{"formula": "Sc4NiIr2", "sg": "I4/mmm", "case": "spin-orbit: if heavy", "xc": "Eliashberg theory (on r2SCAN's linear response, with PBEsol's spin-orbit correction)", "r2SCAN superconducting transition temperature from isotropic Eliashberg theory including any spin-orbit correction [K]": 0.0, "r2SCAN superconducting critical temperature from the anisotropic Eliashberg equations with any spin–orbit coupling (SOC) correction applied [K]": 0.0, "electron-phonon coupling constant": 0.27, "logarithmically averaged phonon energy ħω_log [meV]": 17.0, "Sommerfeld constant from r2SCAN with any spin-orbit coupling correction included [mJ/(mol K²)]": 14.26, "r2SCAN λ⟨ω²⟩ with spin-orbit correction where applied [meV²]": 117}
{"formula": "SrGaBO₃F₂", "sg": "P6̄2c", "xc": "r2SCAN", "κ_lat along the a axis at 300 K from the phonon Boltzmann equation in r2SCAN [W m-1 K-1]": 1.06, "r2SCAN lattice thermal conductivity κL in the b direction at 300 K from the phonon Boltzmann equation [W m-1 K-1]": 1.06, "κL,c(300 K) from DFT (r2SCAN) + phonon BTE [W m-1 K-1]": 1.63, "phonon mean free path at which the normalized cumulative κL reaches 0.5 (BTE with r2SCAN, T = 300 K) [nm]": 2.8, "isotropic average of the lattice thermal conductivity tensor at 300 K without isotopic disorder (phonon Boltzmann equation, r2SCAN meta-GGA) [W m-1 K-1]": 1.29, "four-phonon scattering fraction for heat-carrying modes at 300 K from the Boltzmann transport equation with r2SCAN [%]": 27.3}
{"formula": "Bi₂PdMg", "sg": "P4/nmm", "xc": "Meep, on r2SCAN", "dense-line contrast of the mask [%]": 93.2, "best focus (BF) difference between two pitches on the photomask [nm]": 14.7}
{"formula": "Al2Si2O7", "sg": "C2/c", "xc": "r2SCAN", "low-frequency dielectric constant": 6.4}
{"formula": "Ba2(CN2)F2", "sg": "Cmce", "xc": "r2SCAN", "ΔEf [eV atom⁻¹]": -2.33}
{"formula": "Cu₂TlSe₃", "sg": "Cc", "xc": "r2SCAN", "phonon mean free path at which the normalized cumulative κL reaches 0.5 (BTE with r2SCAN, T = 300 K) [nm]": 170.9, "four-phonon scattering fraction for heat-carrying modes at 300 K from the Boltzmann transport equation with r2SCAN [%]": 13.4}
{"formula": "Cs₂GeF₆ (cesium hexafluorogermanate)", "sg": "Fm3̄m", "xc": "HSE06", "calculated energy gap [eV]": 8.63}
{"formula": "Th₂LiS₃", "sg": "P3̄m1", "xc": "LDA", "TDDFT reflectance at 58.4 nm [%]": 5, "TDDFT reflectance at 30.4 nm [%]": 0.93, "inverse absorption coefficient α⁻¹ at 58.4 nm from time-dependent density functional theory [nm]": 13.2, "inverse absorption coefficient α⁻¹ at 30.4 nm from time-dependent density functional theory [nm]": 30.2}
{"formula": "Cd₂MgSe₃", "sg": "Cmc2₁", "case": "temperature: 300", "xc": "r2SCAN+rVV10", "κL,c(300 K) from DFT (r2SCAN) + phonon BTE [W m-1 K-1]": 4.38}
{"formula": "W₅Ta₂", "sg": "R3̄m", "xc": "r2SCAN", "D_calc [g cm⁻³]": 18.56, "energy relative to the most stable decomposition products [meV/atom]": 3, "cohesion energy [eV atom⁻¹]": 8.06, "N(EF) [per eV per atom]": 0.35}
{"formula": "CdCa₃O₄", "sg": "Imm2", "case": "wavelength: 248, thickness: 2000, diameter: 50, bias: 3, gap: HSE06, bands: semilocal, electron mobility: 50", "xc": "a photodiode's simulation (drift-diffusion from r2SCAN and HSE06, with an input set by hand)", "remark": "with an input set by hand", "photodiode 3 dB bandwidth [GHz]": 3.08, "quantum efficiency η at λ = 248 nm [%]": 100, "product of 3 dB bandwidth and QE [GHz]": 3.08, "photodiode saturation current density [A/cm²]": 169.5}
{"formula": "Zn₂Na₂O₃", "sg": "P2₁/c", "xc": "HSE06, on the structure from r2SCAN, of the electrons alone, at long wavelengths", "birefringence Δn calculated with HSE06": 0.059, "n (HSE06)": 1.795}
{"formula": "Al₃Ag₅", "sg": "Amm2", "case": "(122)-oriented surface", "xc": "r2SCAN", "surface energy per unit area [J/m^2]": 1.01}
{"formula": "In₅Te₆", "sg": "C2/m", "xc": "r2SCAN+rVV10", "magnetization M [μB per atom]": 0.00}
{"formula": "Ag₂BaGeS₄", "sg": "I4̄2m", "xc": "r2SCAN+rVV10", "ΔEf [eV atom⁻¹]": -0.93}
{"formula": "PbSb2O6-type strontium metaantimonate", "sg": "P3̄1m", "xc": "r2SCAN", "κ_lat along the a axis at 300 K from the phonon Boltzmann equation in r2SCAN [W m-1 K-1]": 13.03, "r2SCAN lattice thermal conductivity κL in the b direction at 300 K from the phonon Boltzmann equation [W m-1 K-1]": 13.03, "κL,c(300 K) from DFT (r2SCAN) + phonon BTE [W m-1 K-1]": 4.90, "phonon mean free path at which the normalized cumulative κL reaches 0.5 (BTE with r2SCAN, T = 300 K) [nm]": 37.3, "isotropic average of the lattice thermal conductivity tensor at 300 K without isotopic disorder (phonon Boltzmann equation, r2SCAN meta-GGA) [W m-1 K-1]": 10.38, "four-phonon scattering fraction for heat-carrying modes at 300 K from the Boltzmann transport equation with r2SCAN [%]": 4.6}
{"formula": "InLa₃Te₆", "sg": "Pnnm", "case": "gap: HSE06, wavelength: 1550, height: 310", "xc": "MPB, on r2SCAN with the gap of HSE06", "minimum waveguide pitch (two guides, λ = 1550 nm) [nm]": 990}
{"formula": "Zn₂CdMgTe₄", "sg": "I4̄2m", "xc": "r2SCAN", "magnetization M [μB per atom]": 0.00}
{"formula": "In₅Ir₂Sc₄", "sg": "Pbam", "xc": "r2SCAN", "magnetization M [μB per atom]": 0.00}
{"formula": "LiSiBO₄", "sg": "I4̄", "xc": "HSE06", "electronic dielectric constant": 2.56, "frequency of the softest optical mode at the Brillouin-zone center [cm⁻¹]": 271, "highest Γ-point phonon frequency including LO–TO splitting [cm⁻¹]": 1198}
{"formula": "TaCu₂LaBa₂O₈", "sg": "P4/mmm", "xc": "r2SCAN", "shear modulus G [GPa]": 79, "tensile modulus [GPa]": 200}
{"formula": "ScPrGe", "sg": "I4/mmm", "xc": "r2SCAN", "ΔEf [eV atom⁻¹]": -0.83}
{"formula": "Pt₂Mg", "sg": "Fd3̄m", "xc": "Meep, on r2SCAN", "extinction ratio of the wire grid at 365 nm [dB]": 21.4, "wire-grid polarizer transmittance at 365 nm [%]": 65}
{"formula": "CdPbGeAsP", "sg": "P1", "xc": "HSE06", "calculated energy gap [eV]": 0.00}
{"formula": "Ga₂Zr₂Mg", "sg": "P4/mbm", "xc": "anisotropic Eliashberg theory in r2SCAN", "r2SCAN superconducting critical temperature from the anisotropic Eliashberg equations with any spin–orbit coupling (SOC) correction applied [K]": 0.0}
{"formula": "CuLi₂As", "sg": "P6₃/mmc", "xc": "r2SCAN", "ΔEf [eV atom⁻¹]": -0.59}
{"formula": "NiAs-type nickel bismuthide", "xc": "r2SCAN", "shear modulus G [GPa]": 42, "tensile modulus [GPa]": 110}
{"formula": "FeY₂SbO₇", "sg": "Imma", "xc": "r2SCAN", "D_calc [g cm⁻³]": 5.80, "energy relative to the most stable decomposition products [meV/atom]": 10, "cohesion energy [eV atom⁻¹]": 5.93, "measured": "FeY2SbO7 (pyrochlore, Fd-3m): density 5.811 g/cm³ (powder, calculated from X-ray cell)"}
{"formula": "Au₃Y₃Sb₄", "sg": "I4̄3d", "xc": "r2SCAN0", "calculated energy gap [eV]": 1.67}
{"formula": "AcSiSe₃", "sg": "P2₁/c", "xc": "r2SCAN", "κ_lat along the a axis at 300 K from the phonon Boltzmann equation in r2SCAN [W m-1 K-1]": 1.14, "r2SCAN lattice thermal conductivity κL in the b direction at 300 K from the phonon Boltzmann equation [W m-1 K-1]": 1.46, "κL,c(300 K) from DFT (r2SCAN) + phonon BTE [W m-1 K-1]": 1.42, "phonon mean free path at which the normalized cumulative κL reaches 0.5 (BTE with r2SCAN, T = 300 K) [nm]": 39.2, "isotropic average of the lattice thermal conductivity tensor at 300 K without isotopic disorder (phonon Boltzmann equation, r2SCAN meta-GGA) [W m-1 K-1]": 1.36, "four-phonon scattering fraction for heat-carrying modes at 300 K from the Boltzmann transport equation with r2SCAN [%]": 4.6}
{"formula": "MoAl5", "sg": "R-3c", "case": "(0001) surface", "xc": "r2SCAN", "surface energy per unit area [J/m^2]": 1.60}
{"formula": "TaHfC₂", "sg": "I4₁/amd", "xc": "r2SCAN", "mean atomic volume [A^3/atom]": 11.7}